α-cristobalite SiO₂(101) surface with 4.9 single silanol groups per nm², band of the antisymmetric Mo-Cl stretch of Cl bonded to Mo (one mode per cell) at the reacting site after the step O-H* + MoCl5 → O-MoCl4* + HCl, 1.6 nm² cell
functional: r2SCAN+rVV10
remark: the product may have lower forms
mean length of the stretching bonds: 2.246 Å
Cartesian force constant between the bond's two atoms (along the bond): 14.7 eV/Å²